{"compound": "CaMgSe2", "space_group": "Amm2, orthorhombic", "method": "PET-MAD-S 1.6 (machine-learned potential)", "remark": "doubtful: the cell and its end members may not have kept one structure", "E_mix (ref. MgSe and CaSe, both P63mc) [meV/atom]": 39.68}
{"compound": "CaMg5Se6", "space_group": "P31m, trigonal", "method": "BLYP", "remark": "doubtful: it includes the strain energy of another functional's geometry", "E_mix (ref. MgSe and CaSe, both P63mc) [meV/atom]": 24.73}